DFT results

Compound, Symmetry, Method, Result, lab value
NaScO2, I41/amd, DFT-r2SCAN, ρ 3.667 g/cm³; ⟨dNN⟩ 2.125 Å; a 4.400 Å; unit-cell edge length c 9.351 Å; mean distance between the scandium site and the 6 closest atoms 2.174 Å, -
PtPdSi, P4/nmm, DFT-PBEsol, lowest optical phonon frequency at Γ (imaginary shown as negative) 34.31 cm-1, -
AuSnSb, P3m1, vdW-DF-cx, K0 69 GPa, -
AgZnInSeS2, P1, SevenNet-0+D3(BJ) (machine-learned potential), S-wave velocity of the polycrystalline material 1.649 km s⁻¹; Debye temperature derived from elastic moduli 193.4 K, -
FrKF2, R-3m, PET-MAD-S 1.6 (machine-learned potential), lowest optical phonon frequency at Γ (imaginary shown as negative) 49.41 cm-1, -
Ga5P2Sb3, R3m, PET-MAD-S 1.6 (machine-learned potential), lowest optical phonon frequency at Γ (imaginary shown as negative) 37.67 cm-1; mean κ_lat (T = 300 K) 17.43 W/m-K; in-plane (⊥ c) lattice thermal conductivity at 300 K 19.38 W/m-K; phonon thermal conductivity along the c-axis at 300 K 13.54 W/m-K; mean κ_lat of the monoisotopic crystal at T = 300 K 17.78 W/m-K, -
AgCuCdSnSe2S2, P1, r2SCAN+rVV10, atomic volume 24.0 A^3/atom, -
TiSeHI, R3m, PBEsol+DMFT, theoretical band-gap energy 0.85 eV, -
zinc orthogermanate, Pbam, DD-RSH-CAM, theoretical direct band gap 5.067 eV, Zn2GeO4 (R-3): band gap 4.68 eV
Sn4HgPbS2Te4, Cm, DFT-r2SCAN, atomic volume 31.6 A^3/atom, -
CoAl2, Cmcm, BEEF-vdW, DOS near EF (about ±0.2 eV) 0.466 states/eV per atom, -
Cd2Hg2ZnTe5, Cm, DFT-HSE06, atomic volume 34.0 A^3/atom, -